hydroxylated α-Al2O3(0001) (15.3 bridging OH/nm²), band of the bend of CH bonded to two C (mixed with the C-C stretch of CH bonded to two C; the 4th highest in wavenumber of 9 such; one mode per cell) at the reacting site after the step O-H* + SiPh(OMe)3 → O-SiPh(OMe)2* + MeOH, computational cell 1.4 nm² in area by r2SCAN+rVV10 (remark: such values missed their lab check in r2SCAN+rVV10; the product may have lower forms) → harmonic frequency 1093 1/cm, harmonic freq. (deuterated, H → D) 841 1/cm
α-cristobalite SiO2(101) slab bearing 4.9 single silanols (≡Si-OH) per square nanometer of surface, band of the Si-O stretch of OH bonded to Si (mixed with the bend of OH bonded to Si; motion of the slab's own bonds; 8 modes per cell) at the reacting site before the step O-H* + SiPh(OMe)3 → O-SiPh(OMe)2* + MeOH, computational cell 1.6 nm² in area by r2SCAN+rVV10 (remark: such values missed their lab check in r2SCAN+rVV10) → harmonic band position averaged over modes with intensities as weights 919 1/cm, harmonic freq. (deuterated, H → D) 872 1/cm
HfO2(-111) (monoclinic, hydroxylated, terminal OH 2.3/nm², bridging OH 2.3/nm²), band of the bend of OH bonded to two Hf (the 5th highest in wavenumber of 6 such; one mode per cell) at the reacting site after the step O-H* + TaCl5 → O-TaCl4* + HCl, computational cell 1.3 nm² in area by r2SCAN+rVV10 (remark: such values missed their lab check in r2SCAN+rVV10; the product may have lower forms; less sure, as it couples to atoms that were held) → harmonic frequency 765 1/cm, harmonic freq. (deuterated, H → D) 564 1/cm
pristine Ir(111) slab, band of the Ir-H stretch of IrH bonded to 9 Ir (one mode per cell) at the reacting site after the step GeH4 → GeH3* + H*, computational cell 1.0 nm² in area by r2SCAN+rVV10 (remark: such values missed their lab check in r2SCAN+rVV10; the product may have lower forms) → harmonic frequency 2194 1/cm, anharmonic wavenumber ν̃_anh (Morse approximation) 2110 1/cm, harmonic freq. (deuterated, H → D) 1555 1/cm
amorphous InGaZnO4 surface model (OH coverage = 6.9 nm⁻²), band of the antisymmetric C-H stretch of CH3 bonded to Si (6 modes per cell) at the reacting site after the step O-H* + SiMe3(NMe2) → O-SiMe3* + HNMe2, computational cell 1.2 nm² in area by DFT (PBEsol) (remark: such values missed their lab check in r2SCAN+rVV10; one small patch, and a learned potential made the glass; the product may have lower forms) → harmonic band position averaged over modes with intensities as weights 3030 1/cm
bare Ru(0001), band of the rock of CH3 bonded to N (mixed with the antisymmetric N-C stretch of CH3 bonded to N; the 2nd highest in wavenumber of 4 such; 13 modes per cell) at the reacting site after the step Ta(NMe2)5 → Ta(NMe2)4* + NMe2*, 1.0 nm² cell by rev-vdW-DF2 (remark: such values missed their lab check in r2SCAN+rVV10; the product may have lower forms) → harmonic band position averaged over modes with intensities as weights 1070 1/cm
diamond(100)-(2×1), with one H on each dimer atom, band of the C-H stretch of CH bonded to three C (16 modes per cell), computational cell 1.0 nm² in area by DFT (PBEsol) → harmonic band position averaged over modes with intensities as weights 2957 1/cm
β-Si3N4(0001) with 6.0 NH2/nm² and 6.0 NH/nm², band of the rock of CH3 bonded to C (the 2nd highest in wavenumber of 4 such; 4 modes per cell) at the reacting site after the step N-H* + Mo(NtBu)2(NMe2)2 → N-Mo(NtBu)2(NMe2)* + HNMe2, computational cell 1.5 nm² in area by DFT (PBEsol) (remark: such values missed their lab check in r2SCAN+rVV10; the product may have lower forms) → harmonic band position averaged over modes with intensities as weights 997 1/cm
bare Mo(110), band of the in-plane vibration of H bonded to three Mo (mixed with the up-and-down vibration of H bonded to three Mo; the 3rd highest in wavenumber of 3 such; 2 modes per cell) at the reacting site after the step SiH3* → SiH2* + H* (earlier: SiH4 dissociates at its bond to H), 1.1 nm² cell by rev-vdW-DF2 (remark: such values missed their lab check in r2SCAN+rVV10; the product may have lower forms) → harmonic band position averaged over modes with intensities as weights 762 1/cm
AlN, N vacancy neighboring a H interstitial, charge -2, Cs symmetry, local vibrational mode: the 3rd highest of 3 by PBEsol at r2SCAN's lattice → harmonic vibrational frequency 1131 1/cm
C-type Y2O3, Ge at the Y position neighboring N at the O position, charge +1, C1 symmetry, local vibrational mode: the highest of 4 by PBEsol at r2SCAN's lattice (remark: its lab check passed, but had no case like this) → harmonic vibrational frequency 643 1/cm
clean GaAs(110), gain peak (mostly the symmetric C-H stretch of CH3 bonded to N) in the infrared difference spectrum (after less before, reacting groups only, field normal to the surface, 20 cm-1 line width) of the step SiMe3(NMe2) → SiMe3* + NMe2*, computational cell 1.4 nm² in area by r2SCAN+rVV10 (remark: the product may have lower forms) → harmonic frequency 2923 1/cm
otherwise H-saturated Si(110) surface, gain peak (mostly the Si-H stretch of SiH bonded to three Si; the lower in wavenumber of 2 such) in the infrared difference spectrum (after less before, reacting groups only, field normal to the surface, 20 cm-1 line width) of the step GaCl3(g) → GaCl2* + Cl* (at two bonded surface atoms (bare Si and bare Si)), computational cell 1.3 nm² in area by r2SCAN+rVV10 (remark: the product may have lower forms) → harmonic frequency 2119 1/cm
hexagonal BN, O at the N position neighboring a H interstitial, at the measured lattice, charge +1, Cs symmetry, local vibrational mode: the only one, mainly a stretch of B-H by DFT (PBEsol) → harmonic vibrational frequency (96-site supercell, single k-point) 1694 1/cm
baddeleyite (ZrO2), Cl at the O position neighboring Si at the Zr position, charge -1, at a 3-fold site of O, C1 symmetry, local vibrational mode: the only one, mainly a stretch of O-Si by DFT (r2SCAN) (remark: its lab check passed, but had no case like this; may lie within the host's longitudinal optical band) → harmonic vibrational frequency 825 1/cm, harmonic frequency with the defect's ²⁸Si replaced by ³⁰Si 820 1/cm
zinc-blende SiGe in F-43m, no. 216, P at the Ge position neighboring a F interstitial, an ordered alloy, charge 0, C3v symmetry, local vibrational mode: the 4th highest of 5, 2-fold degenerate, in a phonon gap by DFT (r2SCAN) (remark: its lab check passed, but had no case like this) → harmonic vibrational frequency 269 1/cm
ZnO, Ag at the Zn position neighboring S at the O position, charge 0, nearly C3v symmetry, local vibrational mode: the highest of 3, mainly a stretch of Ag-S, in a phonon gap by RPBE at r2SCAN's lattice (remark: its lab check passed, but had no case like this) → harmonic vibrational frequency 332 1/cm
Ge(100)-(2×1):H,OH (one of each per dimer, OH at the same end of every dimer in a row), band of the Ge-O stretch of OH bonded to Ge (3 modes per cell) at the reacting site before the step O-H* + MoO2Cl2 → O-MoO2Cl* + HCl, computational cell 1.3 nm² in area by rev-vdW-DF2 → harmonic band position averaged over modes with intensities as weights 615 1/cm
anatase TiO2 in I41/amd, no. 141, Mg at the Ti position neighboring a H interstitial, charge -1, C1 but nearly Cs symmetry, local vibrational mode: the highest of 2, mainly a stretch of O-H by DFT (r2SCAN) → harmonic vibrational frequency 3617 1/cm, harmonic vibrational frequency of the deuterated defect (H → D) 2630 1/cm, ω_harm (¹⁶O→¹⁸O, one O at 0.97 Å from defect H) 3606 1/cm
pristine Cu(111) slab, band of the antisymmetric Mo-C stretch of C bonded to Mo and O (3 modes per cell) at the reacting site after the step Mo(CO)6 → Mo(CO)5* + CO*, computational cell 0.9 nm² in area by rev-vdW-DF2 (remark: such values missed their lab check in r2SCAN+rVV10; the product may have lower forms) → harmonic band position averaged over modes with intensities as weights 386 1/cm